First-principles data

Crystal	Space group	Case	Theory	Result
Sc₅SiS₅	C2/m	(100) facet, film thickness 5.5 Å	DFT (PBEsol)	specific surface energy 1.7 J m-2
Ge6Si5C3	Cm	N substituting for C (next to 4 Ge), 1 in 6	DFT (r2SCAN)	substitution energy E_sub -0.1 eV
TiNbMnRu	-	(110) film, about 9 Å thick, with Re for the outermost Mn	DFT (PBEsol)	work function Φ 4.8 eV
Y₂Pt₄InAl	-	thin (10-10)-oriented layer, thickness ≈ 8 Å, Ag substituted for the outermost Pt	HISS	computed VBM–CBM gap 0.0 eV